Simulation summary

transition-state theory on ωB97M-V//r2SCAN+rVV10 gives the reaction OH* + EtSH → SEt* + H2O (EtSH = ethanethiol) on amorphous SiO2 with 4.1 OH per nm² (1.45 nm² cell, gas at 10 Pa) (remark: r2SCAN+rVV10 missed its lab check on sticking probabilities; one patch of a glass that a learned potential made; the slab has a lower form) a log10 of the net rate per site in s⁻¹ at 150 °C, ignoring competing reactions of -14.4, a log10 of the net rate per site in s⁻¹ at 250 °C, ignoring competing reactions of -11.7, a log10 of the net rate per site in s⁻¹ at 350 °C, ignoring competing reactions of -9.9 and a log10 of the net rate per site in s⁻¹ at 450 °C, ignoring competing reactions of -8.6. transition-state theory on r2SCAN+rVV10 gives the reaction Ru(CO)3(tmm·H)* + H2 → Ru(CO)2(tmm·H)(H2)* + CO on non-crystalline Al2O3 with 7.2 OH groups per square nanometre and Ru(CO)3(tmm·H) grafted onto O by reaction of Ru(tmm)(CO)3 with a surface O-H group (1.11 nm² periodic slab, gas held at 10 Pa) (remark: not checked against measurements; a higher saddle may lie on the way; a lower path may exist; one patch of a glass that a learned potential made; the ligand could probably leave far faster unaided; the precursor's own reaction is doubtful; the saddle covers only part of the step; the saddle may be that of another motion; the slab has a lower form; with estimated vibrations) a log10 of the net rate per site in s⁻¹ at 150 °C, ignoring competing reactions of -11.1, a log10 of the net rate per site in s⁻¹ at 250 °C, ignoring competing reactions of -7.8, a log10 of the net rate per site in s⁻¹ at 350 °C, ignoring competing reactions of -5.5 and a log10 of the net rate per site in s⁻¹ at 450 °C, ignoring competing reactions of -3.9. transition-state theory on HSE06-D3(BJ)//r2SCAN+rVV10 predicts that the reaction O-H* + HfCl4 → O-HfCl3* + HCl on hydroxylated m-HfO2(-111) (2.3 terminal OH/nm², 2.3 bridging OH/nm²) (1.31 nm² periodic slab, gas held at 10 Pa) (remark: r2SCAN+rVV10 missed its lab check on sticking probabilities; the saddle may be that of another motion; with estimated vibrations) has a log10 of the net rate per site in s⁻¹ at 150 °C, ignoring competing reactions of 2.4, a log10 of the net rate per site in s⁻¹ at 250 °C, ignoring competing reactions of 4.1, a log10 of the net rate per site in s⁻¹ at 350 °C, ignoring competing reactions of 4.1 and a log10 of the net rate per site in s⁻¹ at 450 °C, ignoring competing reactions of 4.0. transition-state theory on optB88-vdW//r2SCAN+rVV10 gives the reaction HfCp(NMe2)3 → C11H22HfN3* + H* (by C-H scission; HfCp(NMe2)3 = (cyclopentadienyl)tris(dimethylamido)hafnium) at a full inhibitor layer of methanesulfonic acid (bound by MeSO3H → CH3SO3* + ½ H2; 5.7 per nm²), less one molecule per cell, on bare ruthenium(0001) (1.57 nm² periodic slab, gas held at 10 Pa) (remark: not checked against measurements; a product has no bond to the surface, and might desorb; assumes that the H is carried off; the inhibitors move aside, over an unknown barrier; with estimated vibrations) a log10 of the net rate per site in s⁻¹ at 150 °C, ignoring competing reactions of -7.4, a log10 of the net rate per site in s⁻¹ at 250 °C, ignoring competing reactions of -7.3 and a log10 of the net rate per site in s⁻¹ at 350 °C, ignoring competing reactions of -7.2. transition-state theory on optB88-vdW//r2SCAN+rVV10 predicts that the reaction Mo(PhEt)2 → C16H19Mo* + H* (by C-H scission; Mo(PhEt)2 = bis(ethylbenzene)molybdenum) at a full inhibitor layer of 3-hexyne (bound by hexyne → C6H9* + ½ H2; 3.4 per nm²), less one molecule per cell, on bare W(110) (1.48 nm² cell, gas at 10 Pa) (remark: not checked against measurements; a structure isn't fully relaxed; assumes that the H is carried off; with estimated vibrations) has a log10 of the net rate per site in s⁻¹ at 150 °C, ignoring competing reactions of 3.2, a log10 of the net rate per site in s⁻¹ at 250 °C, ignoring competing reactions of 2.2 and a log10 of the net rate per site in s⁻¹ at 350 °C, ignoring competing reactions of 1.4. transition-state theory on r2SCAN+rVV10 gives the reaction N-[C2H6ClSi]* + HfCl4 → N-HfCl3* + [C2H6ClSi]Cl at a full inhibitor layer of dichlorodimethylsilane (bound by SiMe2Cl2 + H* → SiC2H6Cl* + HCl; 2.6 per nm²) on amorphous Si3N4 with 4.3 NH2 and 4.3 NH per nm² (1.16 nm² cell, gas at 10 Pa) (remark: not checked against measurements; a higher saddle may lie on the way; its edge-sharing tetrahedra may be unusually reactive; one patch of a glass that a learned potential made; the slab has a lower form; with estimated vibrations) a log10 of the net rate per site in s⁻¹ at 150 °C, ignoring competing reactions of -32.1, a log10 of the net rate per site in s⁻¹ at 250 °C, ignoring competing reactions of -26.5 and a log10 of the net rate per site in s⁻¹ at 350 °C, ignoring competing reactions of -22.6. transition-state theory on rev-vdW-DF2//r2SCAN+rVV10 predicts that the reaction SiMe2(NMe2)2 → C6H17N2Si* + H* (by C-H scission, with the H going to the surface's N; SiMe2(NMe2)2 = bis(dimethylamino)dimethylsilane) on clean (100) surface of TiN (1.16 nm² periodic slab, gas held at 10 Pa) (remark: this method missed its lab check on sticking probabilities; the product can fall back, so it assumes a further step that takes 1 s; with estimated vibrations) has a log10 of the net rate per site in s⁻¹ at 150 °C, ignoring competing reactions of -16.4, a log10 of the net rate per site in s⁻¹ at 250 °C, ignoring competing reactions of -16.3, a log10 of the net rate per site in s⁻¹ at 350 °C, ignoring competing reactions of -16.1 and a log10 of the net rate per site in s⁻¹ at 450 °C, ignoring competing reactions of -16.0.